DFT (PBEsol) run on monoclinic SbSO3F in P21/m, no. 11 finished: max. Γ phonon freq. (computed cell) = 955.2 cm-1
DFT (PBEsol) run on tetragonal KZnHgGaSe4 in I-4, no. 82 finished: max. Γ phonon freq. (computed cell) = 227.9 cm-1
r2SCAN meta-GGA run on cubic PtAlGe in F-43m, no. 216 finished: max. Γ phonon freq. (computed cell) = 272.2 cm-1
SevenNet-l3i5 (machine-learned potential) run on tetragonal V4NiZn in P4/mmm, no. 123 finished: max. Γ phonon freq. (computed cell) = 281.7 cm-1
MACE-MPA-0+D3(BJ) (machine-learned potential) run on trigonal ordered Sn0.25Si0.75O2 in P3, no. 143 finished: max. Γ phonon freq. (computed cell) = 1185 cm-1
r2SCAN meta-GGA run on wurtzite MgO in P63mc finished: max. Γ phonon freq. (computed cell) = 570.1 cm-1
rVV10 run on Cu3AuF8 in C2/m (remark: not the ground state) finished: max. Γ phonon freq. (computed cell) = 498.6 cm-1, largest local spin magnetic moment μ_spin = 0.703 Bohr magnetons, AuF2–CuF2 mixing energy (Cmce endmembers as reference) = 2.984 meV/atom
HSE06+D3(BJ) run on monoclinic ordered YInSe1.5S1.5 in Cm, no. 8 finished: max. Γ phonon freq. (computed cell) = 369.4 cm-1, YInSe3–YInS3 mixing energy (P3m1 endmembers as reference) = 3.936 meV/atom
HSE06 hybrid DFT run on monoclinic ordered Cu2ZrSe2.5S0.5 in Cm, no. 8 finished: max. Γ phonon freq. (computed cell) = 290.2 cm-1, Cu2ZrS3–Cu2ZrSe3 mixing energy (C2/m endmembers as reference) = 11.45 meV/atom
DFT (PBEsol) run on K5ClI4 in Immm finished: max. Γ phonon freq. (computed cell) = 143.4 cm-1
r²SCAN+D3(BJ)-ATM run on tetragonal HfSnO4 in I41/amd, no. 141 finished: max. Γ phonon freq. (computed cell) = 869.4 cm-1
SevenNet-0 (machine-learned potential) run on orthorhombic Na2FeBr4 in Cmmm, no. 65 finished: max. Γ phonon freq. (computed cell) = 184.6 cm-1